Computed values

[SCAN+rVV10] SnNiPtLa (R3m): formation energy = -0.8 eV atom⁻¹